Simulation summary

crystal	space group	system	functional	remark	result
InB₃P₄	P-4m2, tetragonal	-	SCAN	doubtful: it includes the strain energy of another functional's geometry	formation energy per atom -0.2 eV atom⁻¹
Ga₃IrLa	I4mm, tetragonal	-	DFT (r2SCAN)	-	volume 20 Å³/atom
Zr4SeS	P-6m2	-	DFT-PBEsol	-	volume 20 Å³/atom
SnGeBi₂Te₅	R3m, rhombohedral	+2.4% uniaxial strain parallel to [1-100]	r2SCAN+rVV10	-	volume 33 Å³/atom
CaRb₂Br₂I₂	I4/mmm, tetragonal	-	SevenNet-0 (machine-learned potential)	-	volume 43 Å³/atom
BiSrRaAsO₆	R3, rhombohedral	-	DFT (r2SCAN)	-	harmonic average of the effective mass of holes over crystal directions 0.841 m0
Ca6PdSb2Au3	Immm	-	AM05	doubtful: it includes the strain energy of another functional's geometry	excess enthalpy over a mechanical mixture of Fm-3m Ca₂PdAu and Fm-3m Ca₂SbAu 12.70 meV/atom
AlInAu₂Pd₂Ti₂	P-4m2, tetragonal	-	hybrid DFT (HSE06)	-	N(E) within ~0.2 eV of EF 0.447 states/eV per atom